KZnSb (space group P-6m2)
functional: HSE06
theoretical band gap: 1.19 eV

spinel zinc gallium oxide (space group Fd-3m)
functional: HSE06
formation energy: -1.89 eV/atom

CN2S2Cl2 (space group Cmme)
functional: r²SCAN+D4
magnetic moment: 0.00 μB/atom

BaSnWO6 (space group P312)
functional: PBE0
magnetic moment: 0.00 μB/atom

lanthanum iron oxyarsenide (LaFeAsO) (space group P4/nmm)
functional: r2SCAN
largest atomic moment: 2.91 μB
magnetisation: 0.00 T
lead of parallel spins over the best other order: -332 meV per magnetic atom
lab value: ordered moment = 0.63 μB (for Fe, neutron scattering)

K2AgP (space group Cmcm)
functional: PBE
theoretical least direct gap: 1.30 eV

Mn3BC (space group Cmcm)
functional: r2SCAN
formation energy: -0.17 eV/atom

NaCuCl2 (space group R-3m)
functional: HSE06
theoretical band gap: 4.54 eV